Calculated properties

When Cu2MoZr5 [I4/mmm] (on the lattice of Ti5MoCu2) is calculated with r2SCAN, the mean distance to the nearest neighbour is 2.690 Å and the mean distance from the Zr site to its 14 nearest neighbours is 2.896 Å. We ran r2SCAN on BaK2O4Pt [I-4m2] (+1% biaxial strain in the (001) plane) and found that its density of states within about 0.2 eV of the Fermi level is 1.398 states/eV per atom, its energy relative to the unstrained cell is 1.954 meV/atom and its mean in-plane stress, positive in tension is 1.774 GPa. When As2La4PSb [Cmmm] is calculated with HSE06, the calculated band gap is 0.0 eV. When CaNbS3 [Pm-3m] is calculated with PET-MAD-S 1.6 (machine-learned potential), the volume is 22 Å³/atom. When Al4NiRhRu2 [P4mm] is calculated with r2SCAN, the formation energy is -0.8 eV/atom. When CuS4Zn3 [P-43m] is calculated with r2SCAN, the lattice constant a is 5.335 Å, the density is 4.241 g/cm³, the mean distance to the nearest neighbour is 2.294 Å, the shortest distance from S to its first shell of neighbours is 2.277 Å and the longest distance from S to its first shell of neighbours is 2.322 Å. When La4Ag3Au [P4/mmm] (at 4 GPa) is calculated with WC, the density of states within about 0.2 eV of the Fermi level is 1.073 states/eV per atom. We ran EAM (force field) on B2 WMo [Pm-3m] (+2% biaxial strain in the (001) plane) and found that its energy relative to the unstrained cell is 20.82 meV/atom and its mean in-plane stress, positive in tension is 10.32 GPa. When WS3 [P-1] is calculated with LDA, the density of states within about 0.4 eV of the Fermi level is 0.288 states/eV per atom. We ran revTPSS on A15 Mo3Si [Pm-3n] and found that its reflectance at 589 nm is 58.87 %, its refractive index at 589 nm is 4.446, its extinction coefficient at 589 nm is 3.686, its refractive index at 193 nm is 1.775 and its extinction coefficient at 193 nm is 2.845. We ran LDA on CoH6K2Mg [P-3m1] (at 5 GPa) and found that its density of states within about 0.2 eV of the Fermi level is 0.234 states/eV per atom. We ran PET-OMat-S (machine-learned potential) on NbSe8Sn2Ti [C2/m] (remark: without LO-TO splitting) and found that its highest zone-center phonon frequency is 244 cm-1.